Calculated properties

1. Mg$_4$Rh$_8$AlSi$_3$ in Pm$\bar{3}$m: r²SCAN ΔE$_f$ -0.85 eV/atom
2. Zr$_3$Ti$_3$Ge$_2$Si in P$\bar{6}$2m: optPBE-vdW (remark: doubtful: it includes the strain energy of another functional's geometry) ΔE$_f$ -0.76 eV/atom